DFT results

Task: estimate the r²SCAN0 result for Cs2Hf3O6(O2) (P21/m).
Answer: calculated lowest direct bandgap 3.44 eV and crystallographic density D_x 5.53 g/cm^3

Task: estimate the Boltzmann equation in r²SCAN+rVV10 result for gallium(III) antimonide-I (temperature: 300).
Answer: mean κ_lat at T = 300 K obtained by solving the phonon Boltzmann equation with r2SCAN force constants 37.53 W/(m·K), worst-direction phonon thermal conductivity k_ph at 300 K (Boltzmann transport, r2SCAN) 37.53 W/(m·K), lattice thermal conductivity anisotropy ratio κ_max/κ_min at 300 K (BTE, r2SCAN) 1.00, mean relative phonon linewidth at 300 K (dispersion-corrected r2SCAN) 0.5 % and proportion of κ_L due to wave-like phonon tunnelling at 300 K (Boltzmann equation, r2SCAN) 0.43 %
When it is measured, the thermal conductivity is 0.33 W/(cm K) (zincblende).

Q: What does DFT-PBEsol give for TiMoC2 (I41/amd)?
A: The crystallographic density D_x is 7.01 g/cm^3, the energy relative to competing phases is 115 meV per atom and the DOS at the Fermi level is 0.46 per eV per atom.

Task: estimate the DFT-r2SCAN result for a (111)-oriented half-Heusler CaLiP surface (remark: may be polar).
Answer: surface energy σ 0.7 J m⁻²

Q: What does DFT-HSE06 give for Mo2WO6 (No. 162) (carriers: both) (remark: without spin-orbit coupling)?
A: The minimum eigenvalue of the electron effective mass tensor at the HSE06 level is 1.37 mₑ, the m_e* (HSE06, heaviest direction) is 2.11 mₑ, the assured electron DOS mass m_de calculated with the HSE06 hybrid functional is 4.47 mₑ, the N_v*K* (electrons, HSE06) is 4.9, the assured HSE06 conduction-band complexity factor is 4.9 and the smallest HSE06 direct gap between the first and second conduction bands near the band edge is 0.00 eV.

Q: What does strained cells' stresses (r²SCAN) give for ordered Cu3Ta0.5Nb0.5Te4 (No. 216) (temperature: 900, bands: hse06, carriers: electrons, doping: 19)?
A: The longitudinal modulus M passed to AMSET is 65 GPa.

Q: What does DFT-PBEsol give for ZrScN2 (No. 123)?
A: The compression modulus is 243 GPa.

Q: What does DFT-r2SCAN give for ZrScAcBaO6 (No. 1)?
A: The ε_s is 34.